First-principles data

## hexagonal Fe3Ge, ↑↑↓↓ spin order
mBEEF results
remark: doubtful
energy difference E − E(ferromagnetic start): 91.69 meV per Fe atom

## wurtz-stannite Cu2FeSiS4, ↑↑↓↓ spin order
B1WC results
remark: doubtful
energy difference E − E(ferromagnetic start): -15.71 meV per Fe atom